Simulation summary

r²SCAN ΔSCF on r²SCAN+rVV10 geometries run on clean Mo(110) surface, surface Mo atom (bonded to 10 Mo, and to 2 C and Mo of the adsorbate; 0.1 Å above the adsorbate-free surface's top heavy atom) beside intact adsorbed Mo(CO)6, adsorption density 0.89 nm⁻² (remark: its lab check passed, but had no case like this; partly dissociated, with a bond stretched by over 18%) finished: core-level Mo 3d5/2 binding energy (from the Fermi level, calibrated to one measured line) = 227.93 eV, core-level Mo 3d5/2 binding-energy shift (relative to the substrate's own line) = 0.04 eV, initial-state part of the Mo 3d5/2 shift (relative to the substrate's own line) = 0.10 eV, final-state (screening) part of the Mo 3d5/2 shift (relative to the substrate's own line) = -0.06 eV
RPBE ΔSCF on r²SCAN+rVV10 geometries run on Ru(0001) slab with an ordered (2×2) overlayer of O adatoms in threefold hcp positions (¼ monolayer), Mo atom (in ClMoO2; bonded to 2 O and Cl, and to O of the surface) of the adsorbed product of the step MoO2Cl2 → MoO2Cl* + Cl*, adsorption density 0.99 nm⁻² (remark: its lab check passed, but had no case like this; its calibration, in a metal, may not carry over; the product may have lower forms; less sure for a transition metal in a compound) finished: core-level Mo 3d5/2 binding energy (from the Fermi level, calibrated to one measured line) = 229.80 eV
LAK ΔSCF on r²SCAN geometries run on amorphous Al2O3 between Mo(110) electrodes with 6.2 more O per nm², Mo atom (bonded to 3 O at 2.09 to 2.14 Å and 4 Mo at 2.72 to 3.20 Å; in the electrode's outer plane) in a stack (remark: atoms' shifts narrowly missed their lab check; one small model of the interface; the stack has a lower, rebuilt form) finished: core-level Mo 3d5/2 binding energy (from the Fermi level, calibrated to one measured line) = 228.51 eV, core-level Mo 3d binding-energy shift (relative to the mean line inside the electrode) = 0.39 eV